DFT results

r2SCAN with semicore states gives an O atom (bonded to 1 Ga and 2 Zn at 1.88 to 1.93 Å) in InGaZnO4 (amorphous, quench rate = 3 K/ps) (defect-free quenched configuration #3) (remark: such values missed their lab check; a learned potential made the glass) a NQCC C_Q for ¹⁷O of 4.37 MHz.